compound	system	method	remark	λ_e-ph	conduction-electron mean free path at 300 K [nm]
Cu3Au-type PtCu3	at 6 GPa	GGA-PBEsol	doubtful	0.119	29.98